## 4H-SiC in P63mc, Mg on Si's site next to O on C's site, 4H polytype, charge +1, spin 1/2, on the hexagonal site of C and the quasi-cubic site of Si, about C1 symmetry
PBEsol on HSE06 geometries results
integrated spin density summed over all C sites: 0.88 electrons
integrated spin density summed over all Mg sites: 0.04 electrons
integrated spin density summed over all O sites: 0.00 electrons
integrated spin density summed over all Si sites: 0.07 electrons